Simulation summary

CuNb2Sb3 [P-4m2] | PBEsol | volume per atom 19 Å³/atom
Rb6Au4BrCl [I4/mmm] | MACE-MPA-0 (machine-learned potential) | VRH shear modulus G 6.84 GPa | E_Hill 17.28 GPa | C11 22.82 GPa | C12 7.42 GPa | C13 5.88 GPa | C33 25.42 GPa
Sn2PbSi [I-42d], +2% uniaxial strain parallel to [110] | AM05 | theoretical VBM–CBM gap 0.0 eV
NaSe [Cmce] | LDA | volume per atom 22 Å³/atom